According to HSE, tetragonal CoRu$_{3}$Pd$_{4}$Si$_{4}$ (I$\bar{4}$2m, tetragonal) (remark: doubtful: the cell and its end members may not have kept one structure) has a ΔE$_{mix}$ vs. P4/nmm CoPdSi and P4/nmm RuPdSi of -55.76 meV atom⁻¹.